DFT results

O vacancy near an interface of the HfO₂/SiO₂/Si(001) stack, 0.2 Å into the Si from interface 4, the lower (001) face of Si against SiO2, at a site bonded to 2 Si
functional: hybrid DFT (HSE06)
remark: one site in one model; one charge is only metastable; this method missed its lab check
vertical charge transition level above the Si VBM (charge -2 → -1): 0.83 eV
energy gained by relaxing the defect in charge state -1 from the geometry of charge state -2: 0.48 eV
mass-weighted distortion ΔQ (-1/-2): 3.5 amu^½ Å

an N vacancy near the interface of Si3N4 on Si(001), 1.6 Å into the amorphous Si3N4 from interface 2, at a site bonded to 3 Si
functional: hybrid DFT (HSE06)
remark: one site in one model; one charge is only metastable; the glass itself may hold the carrier; this method missed its lab check; includes rebonding
vertical charge transition level above the Si VBM (charge 0 → +1): -0.10 eV
energy gained by relaxing the defect in charge state +1 from the geometry of charge state 0: 2.20 eV
mass-weighted distortion ΔQ (+1/0): 6.9 amu^½ Å

trivalent silicon defect bonded to three Si atoms near the interface of Hf₀.₅Zr₀.₅O₂/SiO₂ on Si(001), 0.7 Å into the Si from interface 4, the lower (001) face of Si against SiO2
functional: hybrid DFT (HSE06)
remark: one site in one model; one charge is only metastable; this method failed its lab check
vertical charge transition level above the Si VBM (charge +1 → 0): 0.27 eV
energy gained by relaxing the defect in charge state 0 from the geometry of charge state +1: 0.35 eV
mass-weighted distortion ΔQ (+1/0): 2.9 amu^½ Å

SiO2 on Si(001) (model 2), Si dangling bond (backed by three Si, a centre of the Pb family) near the interface, 1.1 Å into the Si from interface 1
functional: hybrid DFT (HSE06)
remark: one site in one model; this method failed its lab check
vertical charge transition level above the Si VBM (charge 0 → -1): 1.23 eV
energy gained by relaxing the defect in charge state -1 from the geometry of charge state 0: 0.24 eV
vertical charge transition level above the Si VBM (charge -1 → 0): 0.65 eV
energy gained by relaxing the defect in charge state 0 from the geometry of charge state -1: 0.34 eV
mass-weighted distortion ΔQ (0/-1): 2.6 amu^½ Å